Computed values

InGaZnO4 (R3m) with Sr on 11.1% of the Zn sites (1.4×10²¹ cm⁻³), crystal with Ga and Zn in separate layers, periodic array of neutral dopants, at the undoped r2SCAN lattice, no spin-orbit coupling
functional: TASK on r²SCAN geometries
remark: not checked against measurements
host-core-aligned shift of the valence band maximum (VBM) with doping: -0.075 eV
unfolded weight at the valence band edge Ev: 85 %
Sr character at the top of the valence band: 0.6 %
dopant-induced CB edge shift (host-core reference): 0.086 eV
Bloch character retained by the conduction band edge: 95 %
fraction of the conduction band edge state on strontium: 0.4 %

ZnSe (F-43m) with 6.25% of the Se atoms replaced by As (1.4×10²¹ cm⁻³), neutral dopants in a periodic supercell, undoped r2SCAN lattice parameters, without SOC
functional: r2SCAN meta-GGA
remark: not checked against measurements
host-core-aligned shift of the valence band maximum (VBM) with doping: 0.284 eV
unfolded weight at the valence band edge Ev: 81 %
As character at the top of the valence band: 15 %
dopant-induced CB edge shift (host-core reference): 0.145 eV
Bloch character retained by the conduction band edge: 99 %
fraction of the conduction band edge state on arsenic: 2.9 %

AlAs (F-43m) with Sn on 6.25% of the Al sites (1.4×10²¹ cm⁻³), periodic array of neutral dopants, at the undoped r2SCAN lattice, no spin-orbit coupling
functional: HSE06 on r²SCAN geometries
remark: not checked against measurements
host-core-aligned shift of the valence band maximum (VBM) with doping: -0.059 eV
unfolded weight at the valence band edge Ev: 98 %
Sn character at the top of the valence band: 2.1 %
dopant-induced CB edge shift (host-core reference): -0.109 eV
Bloch character retained by the conduction band edge: 99 %
fraction of the conduction band edge state on tin: 8.1 %

hexagonal WSe2 (2H, P63/mmc) with 6.25% Sb occupancy of the Se site (2.0×10²¹ Sb atoms/cm³), periodically doped bulk layered solid, neutral dopants, cell held at the pristine r2SCAN+rVV10 size and shape, no spin-orbit interaction
functional: HSE06 on r²SCAN+rVV10 geometries
remark: not checked against measurements
host-core-aligned shift of the valence band maximum (VBM) with doping: 0.183 eV
unfolded weight at the valence band edge Ev: 95 %
Sb character at the top of the valence band: 5.8 %
dopant-induced CB edge shift (host-core reference): 0.026 eV
Bloch character retained by the conduction band edge: 96 %
fraction of the conduction band edge state on antimony: 3.5 %

AlSb (space group F-43m) doped with 5.4×10²⁰ cm⁻³ Be occupying 3.12% of the Al sublattice, periodic dopant array, charge state q = 0, cell fixed to the undoped r2SCAN+rVV10 lattice, no SOC
functional: HSE06 on r²SCAN geometries
remark: not checked against measurements
host-core-aligned shift of the valence band maximum (VBM) with doping: 0.089 eV
unfolded weight at the valence band edge Ev: 99 %
Be character at the top of the valence band: 0.6 %
dopant-induced CB edge shift (host-core reference): 0.054 eV
Bloch character retained by the conduction band edge: 100 %
fraction of the conduction band edge state on beryllium: 0.6 %

SiGe (F-43m) with 6.25% of the Ge atoms replaced by Se (1.5×10²¹ cm⁻³), chemically ordered alloy, periodic neutral impurities, r2SCAN lattice of the undoped host, spin-orbit coupling neglected
functional: HSE06 on r²SCAN geometries
remark: not checked against measurements; its carriers are neither clearly free nor bound
host-core-aligned shift of the valence band maximum (VBM) with doping: -0.188 eV
unfolded weight at the valence band edge Ev: 94 %
Se character at the top of the valence band: 3.1 %

GaAlAs2 (P-4m2) containing 1.4×10²¹ Te atoms/cm³ in place of 6.25% of the As atoms, chemically ordered alloy, periodic neutral impurities, r2SCAN lattice of the undoped host, spin-orbit coupling neglected
functional: r2SCAN meta-GGA
remark: not checked against measurements
host-core-aligned shift of the valence band maximum (VBM) with doping: -0.095 eV
unfolded weight at the valence band edge Ev: 99 %
Te character at the top of the valence band: 5.9 %
dopant-induced CB edge shift (host-core reference): -0.065 eV
Bloch character retained by the conduction band edge: 99 %
fraction of the conduction band edge state on tellurium: 3.1 %

InP (F-43m) with B on 3.12% of the In sites (6.1×10²⁰ cm⁻³), periodic array of neutral dopants, at the undoped r2SCAN+rVV10 lattice, no spin-orbit coupling
functional: HSE06 on r²SCAN geometries
remark: not checked against measurements
host-core-aligned shift of the valence band maximum (VBM) with doping: 0.001 eV
unfolded weight at the valence band edge Ev: 95 %
B character at the top of the valence band: 0.3 %
dopant-induced CB edge shift (host-core reference): -0.151 eV
Bloch character retained by the conduction band edge: 89 %
fraction of the conduction band edge state on boron: 2.5 %

HfS2 (P-3m1) with 4.17% Re substitution for Hf (6.2×10²⁰ cm⁻³), periodically doped bulk layered solid, neutral dopants, cell held at the pristine r2SCAN+rVV10 size and shape, no spin-orbit interaction
functional: TASK on r²SCAN+rVV10 geometries
remark: not checked against measurements
host-core-aligned shift of the valence band maximum (VBM) with doping: 0.002 eV
unfolded weight at the valence band edge Ev: 92 %
Re character at the top of the valence band: 1.8 %
valence band edge spin splitting (minority minus majority): 0.005 eV
dopant-induced CB edge shift (host-core reference): -0.040 eV
Bloch character retained by the conduction band edge: 69 %

AlSb (space group F-43m) doped with 2.7×10²⁰ cm⁻³ Cd occupying 1.56% of the Al sublattice, periodic dopant array, charge state q = 0, cell fixed to the undoped r2SCAN+rVV10 lattice, no SOC
functional: r2SCAN meta-GGA
remark: not checked against measurements
host-core-aligned shift of the valence band maximum (VBM) with doping: 0.076 eV
unfolded weight at the valence band edge Ev: 88 %
Cd character at the top of the valence band: 2.1 %
dopant-induced CB edge shift (host-core reference): 0.023 eV
Bloch character retained by the conduction band edge: 99 %
fraction of the conduction band edge state on cadmium: 0.4 %

heavily aluminum-doped GaN (P63mc, 6.25% of the gallium replaced, 2.7×10²¹ dopant atoms/cm³), neutral dopants in a periodic supercell, undoped r2SCAN lattice parameters, without SOC
functional: LAK on r²SCAN geometries
remark: not checked against measurements
host-core-aligned shift of the valence band maximum (VBM) with doping: -0.041 eV
unfolded weight at the valence band edge Ev: 97 %
Al character at the top of the valence band: 0.4 %
dopant-induced CB edge shift (host-core reference): 0.056 eV
Bloch character retained by the conduction band edge: 100 %
fraction of the conduction band edge state on aluminum: 1.1 %

Ce_Mg-doped MgZnO2 (Pmc21) at 12.5% site fraction, 2.6×10²¹ Ce/cm³, chemically ordered alloy, periodic neutral impurities, r2SCAN lattice of the undoped host, spin-orbit coupling neglected
functional: HSE06 on r²SCAN geometries
remark: not checked against measurements
host-core-aligned shift of the valence band maximum (VBM) with doping: -0.128 eV
unfolded weight at the valence band edge Ev: 87 %
Ce character at the top of the valence band: 0.4 %
dopant-induced CB edge shift (host-core reference): -0.278 eV
Bloch character retained by the conduction band edge: 91 %
fraction of the conduction band edge state on cerium: 4.4 %